palladium indium sulfide Pd8In2S [Immm] by DFT-r2SCAN -> unscreened Drude plasma energy 3.88 eV, minimum unscreened plasma energy over polarizations 3.36 eV, Q_LSP (−ε′/ε″) at 633 nm 0.22, solar absorptance at zero transmittance 41 %, visible light transmittance of a 10 nm film 26 %, spectral width of the indefinite-permittivity range 0.00 eV
Cu3O2H2F4 [P21/c] by r²SCAN+U -> largest spin magnetic moment in an atom-centered sphere 0.77 μ_B, mean spin splitting ⟨ΔEs⟩ of the filled bands (topmost 1 eV) 0.043 eV, mean spin splitting ⟨ΔEs⟩ of the empty bands (lowest 1 eV) 0.012 eV
C12H10Br2Se2 [P21] by r²SCAN+rVV10 -> ⟨V_Bader⟩(C) 11.5 Å³, ⟨V_Bader⟩(H) 6.5 Å³, ⟨V_Bader⟩(Se) 24.5 Å³, ⟨V_Bader⟩(Br) 36.9 Å³
Ti2PtAl [P4/mmm] by DFT-r2SCAN -> Fermi-level DOS including spin-orbit effects 0.56 per eV per atom, spin-orbit-corrected cohesive energy E_coh 5.30 eV per atom